First-principles data

Task: estimate the PBE0-D3(BJ)//ωB97X-D3(BJ) result for the gas-phase dissociative electron attachment e⁻ + GeH2Ph → GeH2⁻ + Ph (remark: not checked against measurements).
Answer: thermochemical threshold Eth(0 K) 1.54 eV

Q: What does B2GP-PLYP-D3(BJ)//ωB97X-D3(BJ) give for the SiO + H⁺ + 2e⁻ channel in the electron ionization of gas-phase Si(O)H (remark: not checked against measurements)?
A: The thermochemical threshold Eth(0 K) is 14.48 eV.

Task: estimate the r²SCAN-D4//ωB97X-D3(BJ) result for the gas-phase ion-pair formation e⁻ + PhNHMe → C7H8N⁺ (SMILES C[N]c1ccccc1) + H⁻ + e⁻ (parent molecule: N-methylaniline) (remark: not checked against measurements).
Answer: thermochemical threshold Eth(0 K) 10.57 eV

Q: What does ωB97M-V//ωB97X-D3(BJ) give for the gas-phase negative-ion formation process SnS + e⁻ → S + Sn⁻ (remark: not checked against measurements)?
A: The thermochemical threshold Eth(0 K) is 3.67 eV.

Task: estimate the CCSD(T)//ωB97X-D3(BJ) result for the dissociative attachment of a free electron to SiHClBr2 (gas phase, products SiHBr2⁻ and Cl) (remark: not checked against measurements).
Answer: thermochemical threshold Eth(0 K) 2.03 eV

Q: What does CCSD(T)//ωB97X-D3(BJ) give for the reaction SCl2(g) + e⁻ → SCl⁺(g) + Cl⁻(g) + e⁻ (remark: not checked against measurements)?
A: The thermochemical threshold Eth(0 K) is 8.58 eV.

Task: estimate the CCSD(T)//ωB97X-D3(BJ) result for the gas-phase dissociative ionization e⁻ + Sn(vinyl)2 → Sn(vinyl) + C2H3⁺ + 2 e⁻ (remark: not checked against measurements).
Answer: thermochemical threshold Eth(0 K) 11.44 eV

Task: estimate the B2GP-PLYP-D3(BJ)//ωB97X-D3(BJ) result for the gas-phase ion-pair formation e⁻ + C5F10O → (CF3)2CFC(O)CF2⁺ + F⁻ + e⁻ (parent molecule: perfluoro(3-methyl-2-butanone)) (remark: not checked against measurements).
Answer: thermochemical threshold Eth(0 K) 10.68 eV

Q: What does CCSD(T)//ωB97X-D3(BJ) give for electron-induced ion-pair dissociation of gaseous N2F2 into NF⁺ and NF⁻ (parent molecule: difluorodiazene) (remark: not checked against measurements)?
A: The thermochemical threshold Eth(0 K) is 15.93 eV.

Q: What does B2GP-PLYP-D3(BJ)//ωB97X-D3(BJ) give for the gas-phase dissociative ionization e⁻ + SbFBr → SbBr + F⁺ + 2 e⁻ (remark: not checked against measurements)?
A: The thermochemical threshold Eth(0 K) is 21.65 eV.

Q: What does CCSD(T)//ωB97X-D3(BJ) give for the gas-phase dissociative ionization e⁻ + PhOMe → Ph⁺ + OCH3 + 2 e⁻ (parent molecule: anisole)?
A: The thermochemical threshold Eth(0 K) is 12.57 eV.

Q: What does PBE0-D3(BJ)//ωB97X-D3(BJ) give for the dissociative attachment of a free electron to SF4Br (gas phase, products SF3Br⁻ and F) (remark: not checked against measurements; a species has a lower, rearranged form; the neutral has a lower form)?
A: The thermochemical threshold Eth(0 K) is -0.96 eV.